Computed values

Compound, Space group, Case, Functional, VBM depth below vacuum [eV], measured
Ra3Sn2O5S2, I4/mmm, (001) surface, r²SCAN+rVV10, 5.15, -
SrSiO3, Pm-3m, (211) surface, r2SCAN, 6.03, -
Bi1 S3 Sc1, Pnma, (100) slab, r2SCAN, 6.30, -
Cu3 Hf2 Na1 O6, C2/m, (100) slab, r2SCAN, 4.92, -
elpasolite-type K2LiFeF6, Fm-3m, (111) slab, r2SCAN, 5.62, -
Ac1 O4 Pa1, R-3m, (01-12) slab, r2SCAN, 5.77, -
Ga1 N1, -, (10-10) slab, r2SCAN, 5.86, Ga1 N1 (P63mc): ionisation energy 7.5 eV (p-type; sum of electron affinity and band gap)
MnGeO4, P21/c, (011) surface, r2SCAN, 7.74, -
Na5Mn2GaF12, P-1, (112) surface, r²SCAN+U, 5.03, -
Tl2BaTe2, R-3m, (0001) surface, r²SCAN+rVV10, 4.04, -
Ag1 In1 Mg2 S4, Cmmm, (201) slab, r2SCAN, 5.04, -
Se1 V1, P63/mmc, (10-12) slab, r2SCAN, 4.29, -
Sb2 Sr1 Zn2, Pnma, (100) slab, r²SCAN+rVV10, 3.78, -
Rb2GeBr6, Fm-3m, (111) surface, r²SCAN+rVV10, 6.33, -
La1 Se2 Tl1, R-3m, (0001) slab, r2SCAN, 4.61, -
As2 Ge2 S7, P21/c, (100) slab, r2SCAN, 6.77, -
In3AsP2, Imm2, (100) surface, r2SCAN, 5.30, -
Ba2 Ni1 O6 Te1, C2/m, (11-1) slab, r²SCAN+U, 4.75, -
Al1 C2 N4 Na1, Pbcn, (001) slab, r2SCAN, 6.08, -
HgCd3Se4, P-4m2, (001) surface, r²SCAN+rVV10, 6.10, -
spinel ZnSc2S4, -, (100) slab, r2SCAN, 6.17, -
Lu2 O12 W3, Pbcn, (100) slab, r2SCAN, 8.29, -
GaO, Imm2, (110) surface, r2SCAN, 5.82, -
Ca1 Te2 Tl2, R-3m, (0001) slab, r²SCAN+rVV10, 3.58, -